Calculated properties

ScInS2 (P63/mmc) / HSE06 / computed smallest valence-to-conduction band gap at the same k-point: 2.229 eV
ordered Hf$_{0.25}$Zr$_{0.75}$O$_{2}$ (P2/m) / GAM (remark: without LO-TO splitting) / ω$_{max}$(Γ): 746 cm^-1
AlZn$_{2}$AgLa (Imm2) / MACE-MPA-0 (machine-learned potential) / formation enthalpy: -0.34 eV per atom
Pt$_{3}$Ir (Pmmm) / GGA-PBEsol / transverse acoustic velocity v$_{T}$ in polycrystalline form: 2.195 km s⁻¹ / Debye temperature derived from elastic moduli: 299.4 K
VNb$_{2}$TiN$_{4}$ (Pmm2) / GGA-PBEsol / N(E) within ~0.2 eV of E$_{F}$: 0.413 states/eV per atom / shear modulus (VRH average): 194.6 GPa / Young's modulus (Voigt–Reuss–Hill average): 486.8 GPa / Poisson's ratio (Hill): 0.251 / polycrystalline longitudinal elastic wave velocity v$_{l}$: 8.941 km s⁻¹ / transverse acoustic velocity v$_{T}$ in polycrystalline form: 5.155 km s⁻¹
ordered Cd$_{0.5}$Zn$_{0.5}$Se$_{0.75}$Te$_{0.25}$ (Pm), under +4.5% shear between [001] and [010] / HSE06 (remark: without LO-TO splitting) / ω$_{max}$(Γ): 204 cm^-1
SiO$_{2}$ (C222$_{1}$), under +2.4% shear between [100] and [010] / r²SCAN / wavenumber of the lowest-lying optical phonon at the Brillouin zone centre (negative if imaginary): 53.50 cm^-1 / relative permittivity ε$_{r}$ (electronic contribution, averaged over directions): 2.154 / direction-averaged n(0): 1.468; vs experimental value: unstrained SiO2 (amorphous): electronic permittivity = 2.1; unstrained SiO2 (quartz, P3121): refractive index = 1.54 (rounded)
CsKPdGe2 (No. 187), -1% equibiaxial strain in (10-10) / r²SCAN / mean atomic volume: 41.9 Å3/atom
Zn$_{2}$Cd$_{2}$CaS$_{5}$ (R3m) / HSE06 / wavenumber of the lowest-lying optical phonon at the Brillouin zone centre (negative if imaginary): 20.23 cm^-1
Mg$_{2}$LaSi$_{2}$ (I4/mmm) / GGA-PBEsol / ab-plane electron-phonon resistivity at 300 K: 30.69 μΩ·cm / phonon resistivity ρ$_{ph}$ parallel to c at T = 300 K: 9.714 μΩ·cm / e-ph coupling constant: 0.359 / electron MFP at 300 K: 8.426 nm
Ir$_{7}$Ru (Fm$\bar{3}$m) / PET-OMat-S (machine-learned potential) / shear modulus (VRH average): 215.8 GPa / Young's modulus (Voigt–Reuss–Hill average): 531.2 GPa / elastic constant C$_{11}$: 551.2 GPa / elastic constant C$_{12}$: 218.2 GPa / elastic constant C$_{44}$: 256.6 GPa / Poisson's ratio (Hill): 0.231
Be$_{2}$Si$_{2}$N$_{3}$Sb (C2) / r²SCAN / computed smallest valence-to-conduction band gap at the same k-point: 2.270 eV
MgScAlO4 (R3m) / GW (G0W0 from r2SCAN) / computed E$_{gap}$: 6.62 eV
SnSi$_{4}$C (Imm2) / HSE06 / formation enthalpy: 0.39 eV per atom
TiAgKRbOF$_{5}$ (Imm2) / r²SCAN (remark: doubtful) / hole effective mass m$_{h}$* harmonically averaged over directions: 1.586 m_0
ordered Sc$_{0.25}$In$_{0.25}$Al$_{0.5}$N (C2/m) / PET-OMat-S+D3(BJ) (machine-learned potential) / wavenumber of the lowest-lying optical phonon at the Brillouin zone centre (negative if imaginary): 162.7 cm^-1
Ta6Te3S (Amm2) / HSE06+D3(BJ) / mean atomic volume: 19.7 Å3/atom
ordered In$_{0.25}$Al$_{0.75}$P$_{0.5}$Sb$_{0.5}$ (Cmm2) / r²SCAN / hole effective mass m$_{h}$* harmonically averaged over directions: 0.263 m_0
Ta$_{2}$BaO$_{6}$ (P$\bar{3}$1m), (11$\bar{2}$0) plane strained biaxially by +3% / r²SCAN / mean atomic volume: 16.2 Å3/atom
Sc$_{4}$As$_{3}$Se (Pm$\bar{3}$m) / GGA-PBEsol / B$_{0}$: 94 GPa
AlB4N5 (I-4m2), -1% uniaxial strain along [110] / evGW0@r2SCAN / computed smallest valence-to-conduction band gap at the same k-point: 5.352 eV
wurtzite BN / r²SCAN / static relative permittivity: 6.9; vs experimental value: BN (hexagonal, P63/mmc): static permittivity = 4 (ceramic, hot isostatically pressed, porosity up to 2%)
ordered Mg$_{0.5}$Cd$_{0.5}$S$_{0.5}$Te$_{0.5}$ (P3m1), +0.5% uniaxial strain parallel to [0001] / optPBE-vdW / wavenumber of the lowest-lying optical phonon at the Brillouin zone centre (negative if imaginary): 39.18 cm^-1
MoMn2O6 (P-31m) / SevenNet-0 (machine-learned potential) / mean atomic volume: 10.7 Å3/atom
AlCuNi$_{2}$ (I4/mmm), (001) plane strained biaxially by -1% / r²SCAN / unit-cell edge length a: 3.696 Å / c-axis length: 6.554 Å / mass density: 7.711 g/cm3 / average nearest-neighbor distance: 2.470 Å / shortest Al–neighbor distance in the first coordination shell: 2.470 Å / d$_{max}$ from Al to its first coordination shell: 2.614 Å
ordered Ga$_{0.5}$Al$_{0.5}$P$_{0.25}$As$_{0.75}$ (Fmm2), (001) plane strained biaxially by -0.75% / r2SCAN+D4 / wavenumber of the lowest-lying optical phonon at the Brillouin zone centre (negative if imaginary): 95.58 cm^-1 / relative permittivity ε$_{r}$ (electronic contribution, averaged over directions): 9.233 / direction-averaged n(0): 3.038
SnCdLiNaS$_{3}$Se (P1) / PBEsol+D3 / formation enthalpy: -0.87 eV per atom
GaInBSb$_{3}$ (Cc) / HISS / computed smallest valence-to-conduction band gap at the same k-point: 1.308 eV / hole effective mass m$_{h}$* harmonically averaged over directions: 0.183 m_0
fluorite-type CoSi$_{2}$, -1% uniaxial strain parallel to [111] / LAK / N(E) within ~0.2 eV of E$_{F}$: 0.328 states/eV per atom / average Fermi velocity: 7.712 10⁵ m/s / elastic strain energy: 1.061 meV atom⁻¹ / σ (uniaxial, tension positive): -2.620 GPa
GaIn$_{2}$SbAs$_{2}$ (I$\bar{4}$m2) / GGA-PBEsol (remark: without LO-TO splitting) / ω$_{max}$(Γ): 228 cm^-1
Cu2ZnGeS3Te (Cm), +3% shear strain between [001] and [010] / GGA-PBEsol / wavenumber of the lowest-lying optical phonon at the Brillouin zone centre (negative if imaginary): 67.08 cm^-1
Be3CdZn3S7 (R3m) / r2SCAN+D3(BJ)-ATM / formation enthalpy: -1.03 eV per atom